Computed values

compound & symmetry & system & functional & MLFF-predicted energy of ordering for MLFF-relaxed structures not relaxed in DFT [meV per atom] \\
\hline
TaSeS & P63/mmc & pair: S Se & a learned potential, in random cells that it relaxed and DFT didn't & -5 \\